Computed values

Crystal & Space group & Case & Method & Remark & Isotropic ²⁹Si hyperfine coupling a [MHz] & Axial ²⁹Si hyperfine coupling b (A∥ = a + 2b) [MHz] \\
\hline
c-silicon & - & Pt$_{\mathrm{Si}}$-C$_{\mathrm{i}}$, charge +1, spin 1/2, about Cs symmetry, nucleus: Si with 1 C at 1.81 Å, 3 Si at 2.34 to 2.44 Å and 1 Pt at 2.45 Å, 1.81 Å from the atom with the most spin & PBEsol on HSE06 geometries & the isotropic part lacks core polarization & 19.3 & -0.81 \\
4H-silicon carbide & P6$_{3}$mc, #186 & V$_{\mathrm{C}}$-V$_{\mathrm{C}}$, 4H polytype, charge +1, spin 1/2, on the hexagonal site of C and the quasi-cubic site of C, about Cs symmetry, nucleus: Si with 2 C at 2.02 to 2.03 Å and 3 Si at 2.38 to 2.64 Å, 2.62 Å from the atom with the most spin & HSE06 & the isotropic part lacks core polarization & 101 & -8.59 \\